Sn3WTe2S2Se4 (Pm) by DFT (LDA) → N(E) within ~0.4 eV of EF 0.314 states/eV per atom
Nb₃Cr (P6₃/mmc, No. 194) by optB88-vdW → N(E) within ~0.4 eV of EF 0.935 states/eV per atom
AgC₂Se₂O₆F₆ (P-1, No. 2) by rev-vdW-DF2 → N(E) within ~0.4 eV of EF 0.162 states/eV per atom
HfZrV₂Se₈ (P2/m, No. 10) by v2-sregTM → N(E) within ~0.4 eV of EF 0.451 states/eV per atom, spin polarization near the Fermi level 68.71 %, highest spin magnetic moment among all atomic sites 1.315 Bohr magnetons
hexagonal Laves phase YOs₂ by optB88-vdW → N(E) within ~0.4 eV of EF 0.955 states/eV per atom
Fe₆In₂SnPb₃ (Imm2, No. 44), at 9 GPa by optB86b-vdW (remark: not the ground state) → N(E) within ~0.4 eV of EF 0.717 states/eV per atom, spin polarization near the Fermi level -38.46 %, highest spin magnetic moment among all atomic sites 1.876 Bohr magnetons
ZrTiCo2 (Fm-3m) by BEEF-vdW → N(E) within ~0.4 eV of EF 1.058 states/eV per atom, spin polarization near the Fermi level 24.06 %, highest spin magnetic moment among all atomic sites 1.056 Bohr magnetons
Ti3TaC3 (Cmcm) by DFT (LDA) → N(E) within ~0.4 eV of EF 0.375 states/eV per atom
Ta₆MoW₄Cu (Imm2, No. 44) by DFT-HSE06 → N(E) within ~0.4 eV of EF 0.620 states/eV per atom
La₈Pd₂Se₂S₃O (C2/m, No. 12) by DFT-PBEsol → N(E) within ~0.4 eV of EF 0.592 states/eV per atom
NpH₃ (neptunium trihydride) (P-3m1, No. 164), +2.4% biaxial strain in the (0001) plane by AM05+SOC → N(E) within ~0.4 eV of EF 1.098 states/eV per atom, highest spin magnetic moment among all atomic sites 3.125 Bohr magnetons, maximum absolute m_orb over all atomic sites 3.179 Bohr magnetons
YAgAl (Pnma, No. 62) by BLYP → N(E) within ~0.4 eV of EF 0.669 states/eV per atom
TiNbRh₂Cu (Ama2, No. 40), on the lattice of TiNbCo2Cu by GAM → N(E) within ~0.4 eV of EF 0.784 states/eV per atom
Mo16AgAu (C2/m), -1.6% uniaxial strain along [100] by DFT-HSE06 → N(E) within ~0.4 eV of EF 0.660 states/eV per atom
CoNi₄Si₁₀ (C2/m, No. 12) by DFT (LDA) → N(E) within ~0.4 eV of EF 0.233 states/eV per atom
MnIrO₄ (P2₁, No. 4), on the lattice of MnCoO4 by BEEF-vdW → N(E) within ~0.4 eV of EF 0.508 states/eV per atom, spin polarization near the Fermi level 6.96 %, highest spin magnetic moment among all atomic sites 2.730 Bohr magnetons
Cu4AlInS6 (Cm), +2% uniaxial strain along [001], other dimensions held by HISS → N(E) within ~0.4 eV of EF 0.384 states/eV per atom, energy difference ΔE with respect to the unstrained lattice 2.777 meV/atom, stress along the uniaxial loading direction (positive for tension) 2.340 GPa
Ba₃PdO₄ (R-3c, No. 167) by DFT-r2SCAN → N(E) within ~0.4 eV of EF 0.688 states/eV per atom
Ga₃B₃As₄Sb₂ (P3m1, No. 156), on the lattice of Al3B3As4Sb2 by mTASK → N(E) within ~0.4 eV of EF 0.049 states/eV per atom
In₇Zn₅ (Pmm2, No. 25) by r²SCAN+SOC (remark: doubtful) → N(E) within ~0.4 eV of EF 0.360 states/eV per atom
PdNi (Cmcm, No. 63), no spin by DFT (LDA) → N(E) within ~0.4 eV of EF 2.286 states/eV per atom
BaFeNiP₂O₈ (R3, No. 146) by OFR2 → N(E) within ~0.4 eV of EF 0.374 states/eV per atom, spin polarization near the Fermi level -100 %, highest spin magnetic moment among all atomic sites 3.617 Bohr magnetons
Ni2Pd4Cu3In3 (P3m1) by DFT-r2SCAN → N(E) within ~0.4 eV of EF 0.520 states/eV per atom
Nb10V (C2/m) by DFT-PBEsol → N(E) within ~0.4 eV of EF 1.418 states/eV per atom
Y₆Au₄AlGa (Fmmm, No. 69) by DFT-PBEsol → N(E) within ~0.4 eV of EF 0.640 states/eV per atom
In6S2Se2Te5 (C2/m), on the lattice of Sb6S2Se2Te5 by rev-vdW-DF2 → N(E) within ~0.4 eV of EF 0.309 states/eV per atom
Sc₃WN₄ (P2/c, No. 13) by vdW-DF3-opt1 → N(E) within ~0.4 eV of EF 0.188 states/eV per atom
W₂IrRh₃Al₂ (Cmcm, No. 63) by DFT-HSE06 → N(E) within ~0.4 eV of EF 0.223 states/eV per atom
Li2MgY3S6 (C2/m), +0.75% shear strain between [001] and [010] by DFT-PBEsol → N(E) within ~0.4 eV of EF 0.219 states/eV per atom, energy difference ΔE with respect to the unstrained lattice 0.126 meV/atom, shear stress component 0.278 GPa
MnCo3Al2Ga2 (P4/mmm), P4/mmm order with 17% unlike pairs by DFT-PBEsol → N(E) within ~0.4 eV of EF 0.506 states/eV per atom, spin polarization near the Fermi level -3.85 %, highest spin magnetic moment among all atomic sites 2.267 Bohr magnetons, configurational energy relative to the ordered P4/mmm structure containing 8% unlike pairs -21.55 meV/atom
Co₂₁NiPt₂ (Immm, No. 71), at 6 GPa by DFT-r2SCAN → N(E) within ~0.4 eV of EF 0.870 states/eV per atom, spin polarization near the Fermi level -70.22 %, highest spin magnetic moment among all atomic sites 1.976 Bohr magnetons
ZrNiGe (Pnma), +2% uniaxial strain along [100] by DFT-PBEsol → N(E) within ~0.4 eV of EF 0.471 states/eV per atom, energy difference ΔE with respect to the unstrained lattice 3.838 meV/atom, stress along the uniaxial loading direction (positive for tension) 4.075 GPa